Simulation summary

Task: estimate the r²SCAN result for monoclinic Fr3AtI2Br3Cl3 (space group Cm).
Answer: average electronic part of the relative permittivity 3.406 and n_∞ (orientational average) 1.845